Calculated properties

Mg5LaY2 [I4/mmm] by optB88-vdW => D(E) averaged from about 0.4 eV below to about 0.4 eV above EF 0.738 states/eV per atom
AuPt5Ca8 [I-4, no. 82], neutral V_Ca (site 1 of 2), 28-atom cell by optPBE-vdW => D(E) averaged from about 0.4 eV below to about 0.4 eV above EF 0.385 states/eV per atom
NiSc5Mg4 [P4/mmm, no. 123], Cd_Mg (site 1 of 2), 12.5% Cd by DFT-r2SCAN => D(E) averaged from about 0.4 eV below to about 0.4 eV above EF 0.863 states/eV per atom
NiCuZnAl [P4mm], neutral Cu vacancy, 32-atom cell by DFT-HSE06 => D(E) averaged from about 0.4 eV below to about 0.4 eV above EF 0.264 states/eV per atom
HfCo2Si2 [I4/mmm, no. 139], Zr_Hf, 1 in 5 by DFT-HSE06 => D(E) averaged from about 0.4 eV below to about 0.4 eV above EF 0.287 states/eV per atom
SiSn [I-4m2, no. 119] by DFT (LDA) => D(E) averaged from about 0.4 eV below to about 0.4 eV above EF 0.098 states/eV per atom
Hf3Co2Ni2Si5 [Pmm2], neutral Si-on-Co antisite (next to 2 Hf and 6 Si), 24-atom cell by DFT-r2SCAN => D(E) averaged from about 0.4 eV below to about 0.4 eV above EF 0.212 states/eV per atom
Zn10Cu2La [P-1, no. 2] by DFT-HSE06 => D(E) averaged from about 0.4 eV below to about 0.4 eV above EF 0.278 states/eV per atom